K₂BiSbO₆ (R3) was studied in PBEsol+D3, where its bulk modulus equals 64 GPa.

Within PET-MAD-S 1.6 (machine-learned potential), Mg3Al2S6 (Pnnm) is found to have a bulk modulus of 53 GPa.

GaB₂Al₃As₆ (P31m) was studied in SevenNet-0 (machine-learned potential), where its bulk modulus equals 74 GPa.

Within Stillinger-Weber (force field), CdZn₅S₄TeSe (Cm) is found to have a bulk modulus of 80 GPa.

Zn₄TeSe₃ (P-43m) was studied in PET-MAD-S 1.6 (machine-learned potential), where its bulk modulus equals 56 GPa.

Within PBE+D3(BJ), ZrSnS₄ (P2/m) is found to have a bulk modulus of 37 GPa.

MnFe₂Co (P4mm) was studied in MEAM (force field), where its bulk modulus equals 178 GPa.

ZrTi5N6 (C2/m) was studied in DFT (PBEsol), where its bulk modulus equals 288 GPa.

Al3GaP4 (P-43m) was studied in DFT (PBEsol), where its bulk modulus equals 86 GPa.

Si₃Ge₅ (P-43m) was studied in PET-MAD-S 1.6 (machine-learned potential), where its bulk modulus equals 75 GPa.

Within PET-MAD-S 1.6 (machine-learned potential), Li₂Pd₂PtSN₈ (C2/m) is found to have a bulk modulus of 126 GPa.

Within PET-MAD-S 1.6 (machine-learned potential), PtPdGeSi (Pmn2₁) is found to have a bulk modulus of 149 GPa.

Within PET-OMAD-S (machine-learned potential), NbAl₁₂ (Im-3) is found to have a bulk modulus of 92 GPa.

Within PET-OMAD-S (machine-learned potential), ScVSiGe (Pmc2₁) is found to have a bulk modulus of 128 GPa.

PdNiSi₂ (P2₁/m) was studied in MACE-MPA-0 (machine-learned potential), where its bulk modulus equals 158 GPa.

Ta₂NbVO₈ (C222) was studied in SevenNet-0 (machine-learned potential), where its bulk modulus equals 134 GPa.

Within MACE-MPA-0 (machine-learned potential), Sn₂SiGeO₈ (Pmmm) is found to have a bulk modulus of 202 GPa.

Within DFT (PBEsol), InGa₂Al₂As₅ (R3m) is found to have a bulk modulus of 67 GPa.

Within rigid-ion Morse (force field), SnGeSi6O16 (C2) is found to have a bulk modulus of 8 GPa.

Within DFT (PBEsol), NaLi₅ (P-62m) is found to have a bulk modulus of 12 GPa.

Within MACE-MPA-0 (machine-learned potential), Mg₂CdZnCu₂O₆ (Cm) is found to have a bulk modulus of 110 GPa.

Within DFT (PBEsol), TaNb₂P₃ (Cc) is found to have a bulk modulus of 209 GPa.

Within r2SCAN meta-GGA, Y₂AlIn₅ (I4/mmm) is found to have a bulk modulus of 62 GPa.

antiperovskite Ca3PbO (Pm-3m) was studied in MACE-MPA-0 (machine-learned potential), where its bulk modulus equals 54 GPa.

Within r2SCAN meta-GGA, Ga₃Al₂InN₆ (P31m) is found to have a bulk modulus of 191 GPa.

Within PET-MAD-S 1.6 (machine-learned potential), Mo₂WAl (Imm2) is found to have a bulk modulus of 203 GPa.

Within PET-OMat-S (machine-learned potential), GaAl₅As₅P (Cm) is found to have a bulk modulus of 75 GPa.

IrPdGe₂ (Pmc2₁) was studied in PET-OMat-S (machine-learned potential), where its bulk modulus equals 147 GPa.

YScGaAl3N6 (C2) was studied in PET-MAD-S 1.6 (machine-learned potential), where its bulk modulus equals 218 GPa.

Within DFT (PBEsol), Ca₃La₃CdPb (R-3m) is found to have a bulk modulus of 33 GPa.

Within GFN1-xTB (tight binding), WMoS₂Se₂ (Pm) is found to have a bulk modulus of 54 GPa.

Sc2ZnGeO6 (R3) was studied in r2SCAN meta-GGA, where its bulk modulus equals 154 GPa.